crystal; space group; method; volume [Å³ per atom]
NbNi₄; I4/m; MACE-MPA-0 (machine-learned potential); 12.2